Calculated properties

With r²SCAN, we obtain for the Σ29 (730)[001] symmetric tilt grain boundary in fcc Cu a shortest Cu-Cu distance of 2.24 Å.